When the Hf-Ti-Mn compound HfTi3Mn2 [P4/mmm] is calculated with hybrid DFT (HSE06), the density of states within about 0.2 eV of the Fermi level is 0.655 states/eV per atom.
We ran DFT-PBEsol on the (100) surface of La2RhAl4Ge2 (lanthanum rhodium aluminum germanide) [I4/mmm] (slab thickness = 4.3 Å) and found that its density of states within about 0.2 eV of the Fermi level is 0.474 states/eV per atom.
When the (11-20) surface of AlSnS2 (aluminum tin sulfide) [R-3m] (slab thickness = 6.9 Å) is calculated with DFT (r2SCAN), the density of states within about 0.2 eV of the Fermi level is 0.191 states/eV per atom.
We ran DFT-PBEsol on the (110) surface of Hf-Zr-Ru-Co compound HfZrRuCo [F-43m] (slab thickness = 9.0 Å) and found that its density of states within about 0.2 eV of the Fermi level is 0.611 states/eV per atom and its largest spin moment on one atom is 0.000 μB.
We ran DFT-PBEsol on the (10-11) surface of BaZn2Bi2 [P-3m1] (10.8 Å film) and found that its density of states within about 0.2 eV of the Fermi level is 0.043 states/eV per atom.
We ran DFT (r2SCAN) on the (100) surface of VHfTaC3 (vanadium hafnium tantalum carbide) [I4mm] (slab thickness = 6.3 Å) and found that its density of states within about 0.2 eV of the Fermi level is 0.535 states/eV per atom.
When AuAg4 [I4/mmm] is calculated with DFT (r2SCAN), the density of states within about 0.2 eV of the Fermi level is 0.238 states/eV per atom.
When Zr2NiCu [P21/m] is calculated with BLYP, the density of states within about 0.2 eV of the Fermi level is 0.865 states/eV per atom.
We ran DFT (LDA) on the (101) surface of Mg-Mo-Ir compound MgMo4Ir5 [P4/mmm] (slab thickness = 11.0 Å) and found that its density of states within about 0.2 eV of the Fermi level is 0.805 states/eV per atom.
We ran DFT-PBEsol on C2 Sn2 Ta3 Ti1 [P3m1] and found that its density of states within about 0.2 eV of the Fermi level is 0.490 states/eV per atom, its shear modulus (Hill average) is 74.73 GPa, its Young's modulus (Hill average) is 193.1 GPa, its elastic constant C11 is 234.3 GPa, its elastic constant C12 is 56.58 GPa and its elastic constant C13 is 161.7 GPa.
We ran DFT (r2SCAN) on the (11-20) surface of Ru-Co-Ni compound Ru2CoNi [R-3m] (slab thickness = 7.8 Å) and found that its density of states within about 0.2 eV of the Fermi level is 1.142 states/eV per atom, its spin polarisation near the Fermi level is -9.70 % and its largest spin moment on one atom is 1.988 μB.
We ran SOGGA on the (11-20) surface of Y2CuAs2 (yttrium copper arsenide) [P63/mmc] (slab thickness = 4.1 Å) and found that its density of states within about 0.2 eV of the Fermi level is 0.645 states/eV per atom.
When the (100) surface of Sr-Pt-Zn compound Sr2PtZn [P21/m] (slab thickness = 11.5 Å) is calculated with r2SCAN+SOC (remark: doubtful), the density of states within about 0.2 eV of the Fermi level is 0.453 states/eV per atom.
We ran DFT-PBEsol on the (010) surface of Zr2TiN2 [C2/m] (9.2 Å film) and found that its density of states within about 0.2 eV of the Fermi level is 0.542 states/eV per atom.
We ran DFT (r2SCAN) on a (010)-oriented slab of Ta-Pd-Cu compound TaPd6Cu5 (approximately 12 Å in thickness, {110}-oriented in the parent tetragonal frame, silver in place of the outermost copper) and found that its density of states within about 0.2 eV of the Fermi level is 0.299 states/eV per atom.
When the (10-10) surface of Sc6FeSe2 (scandium iron selenide) [P-62m] (slab thickness = 12.7 Å) is calculated with DFT (LDA), the density of states within about 0.2 eV of the Fermi level is 1.027 states/eV per atom.